diffusion of the interstitial O along the coincidence interface of RuAl(110) with N-terminated TiN(111), matched at 13:21 surface cells, rotated by 11.3°, TiN strained by 1.7% and -1.2% / RPBE (remark: the same calculation in r2SCAN missed its lab check; an idealized interface; metastable, as the host can rebuild around the defect) / segregation energy from the same defect in bulk RuAl (negative if bound) -0.64 eV
diffusion of the interstitial C along the coincidence interface of RuAl(110) with Ti(0001), CSL-type match of 10:18 surface cells, in-plane rotation 5.3°, Ti strain -2.2% and -4.2% / RPBE (remark: the same calculation in r2SCAN missed its lab check; an idealized interface; the defect probably lies lower away from the interface) / segregation energy from the same defect in bulk RuAl (negative if bound) -1.51 eV
diffusion of the pair of substitutional S and a vacancy on Al sites along the Σ5 (310)[001] symmetric tilt grain boundary in CsCl-type RuAl / GGA-PBEsol (remark: not checked against measurements; the defect's lowest form includes an antisite, and might come apart; not relaxed in its magnetic state) / segregation energy from the same defect in bulk RuAl (negative if bound) -2.30 eV